DFT results

1. Mo2Se3Te in C2/m, #12, free-standing 2D crystal, 1L: rVV10 (remark: doubtful) conduction band minimum below the vacuum level 4.25 eV